DFT results

With r2SCAN meta-GGA, we obtain for Ni4V2Ge5 (Ibam) (on the lattice of Ti4V2Ge5) a mean distance to the nearest neighbour of 2.417 Å and a mean distance from the Ni site to its first shell of neighbours of 2.820 Å. Calculations on monoclinic Y3CoTe (P21/m) (+1.5% shear strain between [010] and [100]) with r2SCAN meta-GGA yield a mean distance to the nearest neighbour of 2.849 Å, a shortest distance from Te to its first shell of neighbours of 3.152 Å and a longest distance from Te to its first shell of neighbours of 3.305 Å. Calculations on rhombohedral NbS2 (R-3m) (+4.5% uniaxial strain along [1-100], other dimensions held) with r2SCAN+D3(BJ) yield a mean distance to the nearest neighbour of 2.482 Å, a shortest distance from S to its first shell of neighbours of 2.482 Å and a longest distance from S to its first shell of neighbours of 2.502 Å. Calculations on monoclinic CaNbVO6 (Cm) (+1.5% shear strain between [010] and [100]) with r2SCAN meta-GGA yield a mean distance to the nearest neighbour of 1.854 Å, a shortest distance from Ca to its first shell of neighbours of 2.316 Å and a longest distance from Ca to its first shell of neighbours of 2.398 Å. With DFT (PBEsol), we obtain for tetragonal MnRh5Ag2 (I4/mmm) (on the lattice of MnRh5Cu2) a mean distance to the nearest neighbour of 2.557 Å and a mean distance from the Ag site to its 12 nearest neighbours of 2.686 Å. Calculations on Y2Ni2Zn (Immm) (+2.25% shear strain between [100] and [010]) with r2SCAN meta-GGA yield a mean distance to the nearest neighbour of 2.613 Å, a shortest distance from Y to its first shell of neighbours of 2.806 Å and a longest distance from Y to its first shell of neighbours of 3.526 Å. Calculations on monoclinic C13H11Br2N2Sb (Cm) (+2% biaxial strain in the (001) plane, other dimensions held) with r2SCAN meta-GGA yield a mean distance to the nearest neighbour of 1.292 Å, a shortest distance from N to its first shell of neighbours of 1.327 Å and a longest distance from N to its first shell of neighbours of 1.354 Å. Calculations on orthorhombic Sc2ZrNiCu2Al3 (Amm2) (+2.25% biaxial strain in the (100) plane, other dimensions held) with r2SCAN meta-GGA yield a mean distance to the nearest neighbour of 2.627 Å, a shortest distance from Sc to its first shell of neighbours of 2.777 Å and a longest distance from Sc to its first shell of neighbours of 3.073 Å. Calculations on monoclinic HfPt2S3Se3 (Cm) (on the lattice of TiPt2S3Se3) with rev-vdW-DF2 yield a mean distance to the nearest neighbour of 2.457 Å and a mean distance from the Hf site to its 6 nearest neighbours of 2.568 Å. Calculations on monoclinic Ca2WSeO8 (P2/c) (+2.25% uniaxial strain along [100], other dimensions held) with HSE06 hybrid DFT yield a mean distance to the nearest neighbour of 1.839 Å, a shortest distance from O to its first shell of neighbours of 1.649 Å and a longest distance from O to its first shell of neighbours of 1.787 Å. With r2SCAN meta-GGA, we obtain for rocksalt CdO (+2.25% uniaxial strain along [001], other dimensions held) a mean distance to the nearest neighbour of 2.362 Å, a shortest distance from Cd to its first shell of neighbours of 2.362 Å and a longest distance from Cd to its first shell of neighbours of 2.415 Å. With r2SCAN meta-GGA, we obtain for 2H-Ge (+3% shear strain between [0001] and [1-100]) a mean distance to the nearest neighbour of 2.444 Å, a shortest distance from Ge to its first shell of neighbours of 2.442 Å and a longest distance from Ge to its first shell of neighbours of 2.468 Å. Calculations on tetragonal VNb5Sn2 (P-4m2) with r2SCAN meta-GGA (remark: doubtful: the cells may differ in a second way, such as a distortion that only some of them made, so their differences needn't come from the stated change) yield a mean distance to the nearest neighbour of 2.679 Å, a shortest distance from Sn to its first shell of neighbours of 2.918 Å and a longest distance from Sn to its first shell of neighbours of 2.951 Å. With r2SCAN meta-GGA, we obtain for trigonal Ca2AsI (P3m1) (+1.12% shear strain between [0001] and [1-100]) a mean distance to the nearest neighbour of 2.976 Å, a shortest distance from I to its first shell of neighbours of 3.148 Å and a longest distance from I to its first shell of neighbours of 3.298 Å. Calculations on Ru (+3.38% shear strain between [1-100] and [0001]) with r2SCAN meta-GGA yield a mean distance to the nearest neighbour of 2.603 Å, a shortest distance from Ru to its first shell of neighbours of 2.603 Å and a longest distance from Ru to its first shell of neighbours of 2.709 Å. Calculations on Ni2Co2PtAl5 (C2/m) (on the lattice of Ir2Co2PtAl5) with DFT (PBEsol) yield a mean distance to the nearest neighbour of 2.505 Å and a mean distance from the Ni site to its 14 nearest neighbours of 2.724 Å.